{"compound": "MgSnN₂", "space_group": "P3m1", "method": "r2SCAN+rVV10", "shear elastic modulus [GPa]": 55, "modulus of elasticity [GPa]": 149}